DFT results

Task: estimate the RPBE result for a (0001)-oriented surface of MgTi3Co4 [R-3m] (remark: on the Co side of (0001), next to Co and Ti).
Answer: ΔE‡(N2* dissociation, RPBE) 0.55 eV, RPBE energy of N2 fragments coadsorbed on neighboring sites -3.07 eV and transition-state energy E_TS for dissociative adsorption of N2 with the RPBE functional -0.362 eV